Calculated properties

crystal; symmetry; system; theory; remark; result
tantalum hemicarbide; P-3m1, #164; vacancy-assisted vanadium migration, on Ta's site, paired with a vacancy of Ta; r2SCAN; "not checked against measurements; activation energies built on it missed their lab check"; "migration barrier (within the (001) plane) 3.28 eV; upper bound on the migration barrier (in all three dimensions) 4.86 eV; top of the highest hop in which the guest moves (above the lowest guest-vacancy pair) 3.03 eV"
niobium monocarbide; Fm-3m, #225; Cd diffusing interstitially; PBEsol on r2SCAN geometries; "not checked against measurements; the ideal crystal is unstable in this method"; "migration barrier (in all three dimensions) 3.89 eV; solution energy at the highest saddle (against bulk Cd) 13.69 eV; energy of the true interstitial above the lowest form, where it takes a host atom's site 2.15 eV; migration barrier as a true interstitial, never resting on a host atom's site 1.74 eV"